Calculated properties

Mg4HfZrO8 in C2/m by MACE-MPA-0 (machine-learned potential) -> lowest optical phonon at the zone centre (negative if imaginary) 77.64 cm⁻¹
BaSnS2 in P21/c, +2% uniaxial strain along [010], other dimensions held by r²SCAN -> mean distance to the nearest neighbour 2.716 Å, shortest distance from Ba to its first shell of neighbours 3.174 Å, longest distance from Ba to its first shell of neighbours 3.247 Å
orthorhombic Si₅C₃Ge₂ in Imm2, no. 44, uniaxial strain ∥ [001]: +2% by GFN1-xTB (tight binding) (remark: doubtful: it relaxed to a cell whose proportions differ from the given one's by over 8%) -> density of states within about 0.2 eV of the Fermi level 0.063 states/eV per atom, energy relative to the unstrained cell 2.509 meV/atom, uniaxial stress, positive in tension 2.656 GPa
orthorhombic Al₆GaSbAs₆ in Imm2, no. 44 by PET-OMAD-S+D3(BJ) (machine-learned potential) (remark: without LO-TO splitting) -> highest zone-center phonon 388 cm⁻¹
monoclinic Sn₂Ni₃Sb₂ in C2/m, no. 12 by PET-OMat-S (machine-learned potential) -> volume 18.5 Å³ per atom
rhombohedral Ni₆PtCa₃B₂ in R-3m, no. 166 by GGA-PBE -> volume 13.8 Å³ per atom
VPtSe4 in P2/m by PBE+D3(BJ) -> volume 20.0 Å³ per atom
monoclinic CuP₂ in P2₁/c, no. 14, +1.5% shear deformation between [010] and [001] by GGA-PBE (remark: doubtful) -> hole mass (harmonic mean over directions) 0.413 m_e